Simulation summary

We ran r²SCAN+rVV10 on the 180° domain wall on (21-30) in wurtzite BN (an IDB* with a kink every 2½ cells, whose step moves those kinks, at -4% biaxial strain across the polar axis) (remark: not checked against measurements) and found that its wall energy is 1108.7 mJ/m², its activation energy per unit area for moving the entire domain wall one step is 692.7 mJ/m² and its difference in polarization between the domains on either side of the wall is 456.2 μC/cm². We ran HSE06 on r²SCAN+rVV10 geometries on the 180° domain wall on (100) in polar orthorhombic (Pca21) Zr0.75Hf0.25O2 (with the tetragonal pattern kept and the polar layers shifted by half a cell, cations ordered with one Hf in each 12-atom cell) (remark: not checked against measurements; the cell's two walls may interact) and found that its wall energy is 329.4 mJ/m² and its barrier for rigid one-step wall motion, O staying in its cation tetrahedron is 1.9 mJ/m². We ran PBEsol on the 180° domain wall on (100) in tetragonal PbTiO3 (at -2% biaxial strain across the polar axis) (remark: not checked against measurements) and found that its wall energy is 318.3 mJ/m², its activation energy per unit area for moving the entire domain wall one step is 505.1 mJ/m² and its difference in polarization between the domains on either side of the wall is 240.1 μC/cm². When w-SiC with a 180° domain wall on (21-30) (array of kinks spaced 2.5 cells apart on an IDB*, wall moves as the kinks move) is calculated with HSE06 on r²SCAN+rVV10 geometries (remark: not checked against measurements), the wall energy is 545.1 mJ/m² and the activation energy per unit area for moving the entire domain wall one step is 389.7 mJ/m². When the 180° domain wall on (10-10) in wurtzite Ga0.750Sc0.250N (the zigzag inversion boundary IDB*, one random arrangement of 216 sites) is calculated with LDA on r²SCAN+rVV10 geometries (remark: not checked against measurements), the wall energy is 225 mJ/m². When an (100)-oriented 180° domain boundary in polar orthorhombic Hf0.5Zr0.5O2, space group Pca2_1 (with the tetragonal pattern reversed and the polar layers in register, cations ordered in planes that alternate along b) is calculated with PBEsol (remark: not checked against measurements), the wall energy is 236.3 mJ/m², the DW motion barrier, whole wall one step, O crossing the cation plane is 51.7 mJ/m² and the polarization step across the DW, with oxygen crossing the cation plane is 133.8 μC/cm². When an (100)-oriented 180° domain boundary in polar orthorhombic ZrO2, space group Pca2_1 (with the tetragonal pattern reversed and the polar layers in register, strained across the polar axis by +1.5% along a and 0% along b) is calculated with r2SCAN (remark: not checked against measurements), the wall energy is 289.4 mJ/m², the DW motion barrier, whole wall one step, O crossing the cation plane is 21.1 mJ/m² and the polarization step across the DW, with oxygen crossing the cation plane is 139.7 μC/cm². We ran r²SCAN on r²SCAN+rVV10 geometries on w-Ga0.917Y0.083N with a 180° domain wall on (10-10) (zigzag-type IDB*, one random solid-solution snapshot, N = 216 sites) (remark: not checked against measurements) and found that its wall energy is 245 mJ/m² and its mean areal energy barrier for flat-wall motion over one step is 519 mJ/m². When tetragonal BaTiO3 with a 180° domain wall parallel to (100) (εxx = εyy = -1%, polar axis along z) is calculated with r2SCAN (remark: not checked against measurements), the wall energy is 18.6 mJ/m², the activation energy per unit area for moving the entire domain wall one step is 98.2 mJ/m² and the difference in polarization between the domains on either side of the wall is 91.2 μC/cm². We ran r²SCAN+rVV10 on w-Al0.583Ga0.417N with a 180° domain wall on (10-10) (zigzag-type IDB*, one random solid-solution snapshot, N = 216 sites) (remark: not checked against measurements) and found that its wall energy is 301 mJ/m² and its mean areal energy barrier for flat-wall motion over one step is 567 mJ/m². We ran HSE06 on r²SCAN+rVV10 geometries on w-Al0.667Mg0.167Ti0.167N with a 180° domain wall on (10-10) (zigzag-type IDB*, one random solid-solution snapshot, N = 216 sites) (remark: not checked against measurements) and found that its wall energy is 181 mJ/m² and its mean areal energy barrier for flat-wall motion over one step is 373 mJ/m². We ran HSE06 on r²SCAN+rVV10 geometries on w-Al0.917B0.083N with a 180° domain wall on (21-30) (IDB* model, kink interval 2½ cells, step mechanism: kink motion, random configurations: 1, sites: 216) (remark: not checked against measurements) and found that its wall energy is 261 mJ/m². We ran PBEsol on w-CuI with a 180° domain wall on (31-40) (IDB* inversion domain boundary, kinks every 3½ unit cells, wall step by motion of these kinks, biaxial strain of -3% normal to the c axis) (remark: not checked against measurements; a lower form on the path isn't counted) and found that its wall energy is -21.5 mJ/m² and its activation energy per unit area for moving the entire domain wall one step is 51.9 mJ/m². When the 180° domain wall on (21-30) in wurtzite ZnO (an IDB* with a kink every 2½ cells, whose step moves those kinks, at -4% biaxial strain across the polar axis) is calculated with LDA on r²SCAN+rVV10 geometries (remark: not checked against measurements), the wall energy is 273.4 mJ/m² and the activation energy per unit area for moving the entire domain wall one step is 163.0 mJ/m². We ran r²SCAN+rVV10 on the 180° domain wall on (10-10) in wurtzite AlP (the zigzag inversion boundary IDB*) (remark: not checked against measurements) and found that its wall energy is 212.6 mJ/m², its activation energy per unit area for moving the entire domain wall one step is 453.0 mJ/m², its critical electric field for barrier-free rigid-wall translation at 0 K is 32 MV/cm and its difference in polarization between the domains on either side of the wall is 184.6 μC/cm². When tetragonal PbTi0.667Zr0.333O3 with a 180° domain wall parallel to (100) (180-site random alloy, single realization) is calculated with PBEsol on r²SCAN+rVV10 geometries (remark: not checked against measurements; the walls aren't all flat), the wall energy is 139 mJ/m². We ran r²SCAN+rVV10 on w-Al0.250Ga0.750N with a 180° domain wall on (10-10) (zigzag-type IDB*, one random solid-solution snapshot, N = 216 sites) (remark: not checked against measurements) and found that its wall energy is 329 mJ/m² and its mean areal energy barrier for flat-wall motion over one step is 567 mJ/m². When w-Al0.926Mg0.037Zr0.037N with a 180° domain wall on (10-10) (zigzag-type IDB*, one random solid-solution snapshot, N = 216 sites) is calculated with r²SCAN+rVV10 (remark: not checked against measurements), the wall energy is 229 mJ/m² and the mean areal energy barrier for flat-wall motion over one step is 479 mJ/m². We ran HSE06 on r²SCAN+rVV10 geometries on an (010)-oriented 180° domain boundary in polar orthorhombic HfO2, space group Pca2_1 (reversed tetragonal pattern, in-register polar layers, locally Pbca, under -3% biaxial strain across the polar axis) (remark: not checked against measurements) and found that its wall energy is -80.1 mJ/m² and its DW motion barrier, whole wall one step, O crossing the cation plane is 228.2 mJ/m². When the Pca21-Hf0.75Zr0.25O2 90° domain wall (head-to-tail, (011) plane) (a twin that exchanges b and c, by the operation (a,c,b), cations ordered with one Zr in each 12-atom cell) is calculated with r2SCAN (remark: not checked against measurements), the wall energy is 323.4 mJ/m², the barrier for rigid one-step wall motion, O staying in its cation tetrahedron is 11.6 mJ/m² and the polarization change across the domain wall, O staying in its cation tetrahedron is 73.8 μC/cm². We ran HSE06 on r²SCAN+rVV10 geometries on the 180° DW parallel to (11-20) in R3c LiTaO3 (the Y wall) (remark: not checked against measurements) and found that its wall energy is 74.2 mJ/m² and its activation energy per unit area for moving the entire domain wall one step is 17.9 mJ/m². When w-Al0.630Sc0.370N with a 180° domain wall on (10-10) (zigzag-type IDB*, one random solid-solution snapshot, N = 216 sites) is calculated with PBEsol on r²SCAN+rVV10 geometries (remark: not checked against measurements), the wall energy is 147 mJ/m² and the mean areal energy barrier for flat-wall motion over one step is 280 mJ/m². We ran PBEsol on r²SCAN+rVV10 geometries on w-Ga0.750Y0.250N with a 180° domain wall on (10-10) (zigzag-type IDB*, one random solid-solution snapshot, N = 216 sites) (remark: not checked against measurements) and found that its wall energy is 156 mJ/m² and its mean areal energy barrier for flat-wall motion over one step is 353 mJ/m². We ran PBEsol on w-LiI with a 180° domain wall on (10-10) (IDB* boundary on {10-10}, +3% equibiaxial strain ⊥ c) (remark: not checked against measurements) and found that its wall energy is 15.7 mJ/m², its activation energy per unit area for moving the entire domain wall one step is 37.4 mJ/m² and its difference in polarization between the domains on either side of the wall is 39.3 μC/cm².